* In₄Ti₅, (110)-oriented slab, about 7 Å thick: r²SCAN calculated energy band gap 0.00 eV